DFT results

an extra Ag atom in amorphous Na2Si2O5, charge +1, mean over cells' lowest sites by r²SCAN (remark: this method missed its lab check; a learned potential made the glass) → dNN of Ag 2.17 angstrom
transition state for gas-phase ligand exchange between SiBr4 and AlH(CH3)2 to give SiHBr3 and Al(CH3)2Br, spin multiplicity 1, reaction step 1/2 by ωB97X-D3(BJ) → Si-Br bond length (bond that breaks during the reaction) 2.25 angstrom, Si–Br Mayer BO (bond cleaved in the reaction) 1.02, Al-H bond length (bond that breaks during the reaction) 1.61 angstrom, Al–H Mayer BO (bond cleaved in the reaction) 0.73, Si-H bond distance (bond that forms during the reaction) 2.24 angstrom, Si-H Mayer bond order (bond formed by the reaction) 0.19
amorphous form of InGaZnO4, Ga atom (bonded to 4 O; 3.59 Å from the defect) at an O vacancy (charge 0; the missing O was bonded to 3 In and 1 Zn; nearest metals Zn at 1.6 Å, In at 1.6 Å, In at 2.3 Å, In at 2.5 Å and Ga at 3.6 Å) by HSE06 on r²SCAN geometries (remark: such values missed their lab check; a learned potential made the glass) → gallium-71 quadrupolar coupling C_Q -12.6 MHz
BaPdSi (P213), r2SCAN structure by LAK → ρλ at constant λ 46.4 ×10⁻¹⁶ Ω m²